Calculated properties

Crystal, Space group, System, Functional, Remark, a_iso(⁶⁷Zn) [MHz], Axial hyperfine parameter b(⁶⁷Zn) (where A∥ = a + 2b) [MHz]
zinc(II) oxide, -, "zinc-site cobalt (Co_Zn), charge +1, spin 2, about Cs symmetry, nucleus: Zn with 4 O at 1.96 to 2.02 Å, 3.24 Å from the atom with the most spin", DFT-HSE06, the isotropic part lacks core polarization, 0.22, 0.27
indium gallium zinc oxide, "P2/m, #10", "gallium on the zinc site neighboring a zinc vacancy (Ga_Zn–V_Zn), Ga and Zn ordered in rows, charge 0, spin 1/2, about Cs symmetry, nucleus: Zn with 4 O at 1.96 to 2.02 Å, 4.38 Å from the atom with the most spin", PBEsol on HSE06 geometries, this charge is never the stable one; the isotropic part lacks core polarization, -3.92, 1.02
elemental silicon, -, "substitutional aluminum atom neighboring a substitutional zinc atom (Al_Si–Zn_Si), charge 0, spin 1/2, about Cs symmetry, nucleus: Zn with 3 Si at 2.32 to 2.39 Å and 1 Al at 2.88 Å, part of the defect, 2.39 Å from the atom with the most spin", DD-PBE0 on HSE06 geometries, the cell is far too small for this state; the isotropic part lacks core polarization, -10.4, 6.74
beta-trisilicon tetranitride, -, "silicon-site zinc (Zn_Si), charge 0, spin 1, about Cs symmetry, nucleus: Zn with 4 N at 1.89 to 1.99 Å, part of the defect, 1.95 Å from the atom with the most spin", r²SCAN on HSE06 geometries, the isotropic part lacks core polarization, -17.5, -0.86